DFT results

compound; case; method; remark; transition level above valence band of GaN (+3/+1) [eV]
near-interface N vacancy in Al2O3/GaN(0001); at a depth of 0.9 Å in GaN, measured from interface 2 between its N face (000-1) and Al2O3; TASK; "one site in one model; includes a wider rearrangement of the stack; the defect moves or rebonds away from this site; an unsure charge correction; the same calculation in HSE06 missed its lab check"; 0.89